Task: estimate the DFT (PBEsol) result for the (111) surface of NiAg3 (Pm-3m) (9.0 Å film).
Answer: surface energy per unit area 1.18 J m⁻²

Task: estimate the DFT (PBE) result for the (100) surface of ScYN₂ (P4/nmm) (8.4 Å thin film).
Answer: surface energy per unit area 2.29 J m⁻²

Task: estimate the RPBE result for the (001) surface of B1 calcium selenide (11.9 Å thin film) (remark: doubtful: it includes the strain energy of another functional's geometry).
Answer: surface energy per unit area 0.32 J m⁻²

Task: estimate the PET-OMAD-S (machine-learned potential) result for the (11-20) surface of NaMoO2 (R-3m) (8.5 Å film).
Answer: surface energy per unit area 1.01 J m⁻²

Task: estimate the PBE+D3 result for the (112̄0) surface of aluminum nitride (6.3 Å thin film) (remark: doubtful: it includes the strain energy of another functional's geometry).
Answer: surface energy per unit area 2.71 J m⁻²

Task: estimate the SCC-DFTB (tight binding) result for the (112̄0) surface of 2H-silver (8.8 Å thin film).
Answer: surface energy per unit area 1.21 J m⁻²
Experimentally, Ag (Fm-3m) has a mean surface energy of 1.14 J/m².

Q: What does PET-OMAD-S (machine-learned potential) give for the (010) surface of AlGaIn₂N₄ (Cm) (5.0 Å thin film)?
A: The surface energy per unit area is 1.67 J m⁻².

Task: estimate the MACE-MPA-0 (machine-learned potential) result for the (001) surface of Nb₂TaC₃ (I4/mmm) (6.7 Å thin film).
Answer: surface energy per unit area 1.81 J m⁻²

Task: estimate the PET-MAD-S 1.6 (machine-learned potential) result for the (001) surface of B1 lithium chloride (7.6 Å thin film).
Answer: surface energy per unit area 0.19 J m⁻²

Q: What does rSCAN give for the (0001) surface of alpha-quartz silica (P3₂21) (9.1 Å thin film) (remark: doubtful: it includes the strain energy of another functional's geometry)?
A: The surface energy per unit area is 2.56 J m⁻².
Measurements on SiO2 (quartz, P3121) find a mean surface energy of 0.78 J/m² (powder).

Q: What does DFT (LDA) give for the (010) surface of orthorhombic zirconium ruthenium phosphide (7.7 Å thin film) (remark: doubtful: it includes the strain energy of another functional's geometry)?
A: The surface energy per unit area is 2.73 J m⁻².

Q: What does DFT (PBEsol) give for the (010) surface of AlSc₄N₅ (Immm) (4.4 Å thin film)?
A: The surface energy per unit area is 1.21 J m⁻².

Task: estimate the WC result for the (101̄0) surface of AlNiY (P6̄2m) (18.1 Å thin film) (remark: doubtful: it includes the strain energy of another functional's geometry).
Answer: surface energy per unit area 1.81 J m⁻²

Q: What does PBE+D4 give for the (110) surface of CsCl-type RbI (Pm-3m) (15.4 Å film) (remark: doubtful: it includes the strain energy of another functional's geometry)?
A: The surface energy per unit area is 0.18 J m⁻².

Task: estimate the DFT (PBE) result for the (100) surface of Ru₂TaTi (Pmma) (4.4 Å thin film).
Answer: surface energy per unit area 2.14 J m⁻²

Task: estimate the MEAM (force field) result for the (101̄0) surface of hexagonal close-packed platinum (9.6 Å thin film).
Answer: surface energy per unit area 1.54 J m⁻²
As measured, Pt (Fm-3m) has a mean surface energy of 2.28 J/m² (polycrystal).

Task: estimate the PET-OMAD-S (machine-learned potential) result for the (010) surface of TiGeSi (Fdd2) (8.6 Å thin film).
Answer: surface energy per unit area 1.84 J m⁻²

Task: estimate the PET-OMat-S (machine-learned potential) result for the (001) surface of rock-salt ZrN (Fm-3m) (13.7 Å film).
Answer: surface energy per unit area 1.16 J m⁻²

Q: What does DFT (PBEsol) give for the (010) surface of W2Mo (Fmmm) (4.5 Å film)?
A: The surface energy per unit area is 3.26 J m⁻².

Q: What does SevenNet-0 (machine-learned potential) give for the (101) surface of dicobalt boride (I4/mcm) (8.1 Å thin film)?
A: The surface energy per unit area is 2.29 J m⁻².

Q: What does MACE-MPA-0 (machine-learned potential) give for the (100) surface of Ti₅HfN₆ (C2/m) (13.5 Å thin film)?
A: The surface energy per unit area is 2.52 J m⁻².

Q: What does DFT (LDA) give for the (100) surface of Ga₅P₄As (Imm2) (5.9 Å thin film) (remark: doubtful: it includes the strain energy of another functional's geometry)?
A: The surface energy per unit area is 1.00 J m⁻².

Q: What does MACE-MPA-0 (machine-learned potential) give for the (100) surface of IrNiSi2 (Pmn21) (5.2 Å film)?
A: The surface energy per unit area is 1.90 J m⁻².

Q: What does DFT (LDA) give for the (111) surface of YSn3 (Pm-3m) (5.3 Å film)?
A: The surface energy per unit area is 0.70 J m⁻².